We ran PBEsol on a neutral O vacancy (next to 3 Bi) in AgBi2O3F (space group P21/m) (28-atom cell, from the pure elements) and found that its formation energy is 3.20 eV.
When NbSi2 (space group P3112) is calculated with r2SCAN, the unit-cell parameter a is 4.796 angstrom and the c-axis lattice parameter is 6.579 angstrom.